## VPt8 (space group I4/mmm), Pt 4f, reference: platinum, in space group 225
DFT-r2SCAN results
core-level binding energy referenced to the Fermi level: 71.43 eV
core-level shift: 0.36 eV
initial-state contribution to the binding energy shift: 0.18 eV
final-state screening contribution to the chemical shift: 0.17 eV

## rock-salt calcium monosulfide, S 2p3/2
DFT-HSE06 results
core-level binding energy referenced to the VBM: 159.41 eV

## neodymium diselenide (space group P21/c), for T = 600 K
r2SCAN+rVV10 results
phonon thermal conductivity (κ_ph): 1.3 W m⁻¹ K⁻¹
isotope-pure lattice thermal conductivity (LTC): 1.3 W m⁻¹ K⁻¹
κ_L at 100 nm grain size: 1.1 W m⁻¹ K⁻¹
lattice thermal diffusivity α_L: 0.78 mm²/s
ρc_v: 1.66 MJ/(m³ K)
heat-capacity-weighted anharmonic phonon linewidth as a percentage of frequency: 3.1

## EuPS3 (space group P21/c)
DFT-r2SCAN results
europium phonon band centre: 77 1/cm
phosphorus phonon band centre: 414 1/cm
sulfur phonon band centre: 237 1/cm

## Ba2Cu3VS6 (space group C2/c)
DFT-r2SCAN results
F_vib(50 K): 33 meV atom⁻¹
F_vib(100 K): 28 meV atom⁻¹
F_vib(200 K): 6 meV atom⁻¹
F_vib(298 K): -26 meV atom⁻¹
F_vib(600 K): -167 meV atom⁻¹
F_vib(1000 K): -413 meV atom⁻¹

## MnInGaS4 (space group R3m), for T = 600 K
r2SCAN+rVV10 results
remark: metallic, and in good metals electrons carry most of the heat; the lattice part leaves out scattering by electrons, so may be too high
κ_L along a: 2.8 W m⁻¹ K⁻¹
lattice thermal conductivity along the b axis: 2.8 W m⁻¹ K⁻¹
phonon thermal conductivity parallel to c: 0.76 W m⁻¹ K⁻¹

## Sc3Ni6Al2 (space group Im-3m)
DFT-r2SCAN results
energy below which phonons contribute half of the electrical resistivity at 77 K: 19 meV

## barium titanium germanate (space group P4bm), n-type carriers
r2SCAN + SOC results
Seebeck coefficient S at T = 900 K and doping concentration 1e+18 cm⁻³: -802 μV K⁻¹
Seebeck coefficient S at T = 900 K and doping concentration 1e+19 cm⁻³: -603 μV K⁻¹
Seebeck coefficient S at T = 900 K and doping concentration 1e+20 cm⁻³: -405 μV K⁻¹
Seebeck coefficient S at T = 900 K and doping concentration 1e+21 cm⁻³: -209 μV K⁻¹

## Sr2LaIrO6 (space group R-3)
DFT-r2SCAN results
formation enthalpy: -2.5 eV atom⁻¹

## Ca4Bi6O13 (space group Amm2)
DFT-r2SCAN results
largest linear electro-optic coefficient: 5.83 pm/V
max. electro-optic FOM (n³r): 67.8 pm/V
largest n³r divided by the dielectric constant along the field: 1.65 pm/V

## Na(C2H5O2N)(NO3) (space group Cc)
DFT-r2SCAN results
specific heat capacity at constant volume c_V (T = 298 K): 1.09 J/(g K)

## Zr3O (space group P6322)
DFT-r2SCAN results
bulk resistivity at room temperature: 110 μΩ cm